Compound & Space group & Functional & Magnetization M [Bohr magnetons per atom] \\
\hline
In4Al2O9 & Cmcm & r2SCAN meta-GGA & 0.00 \\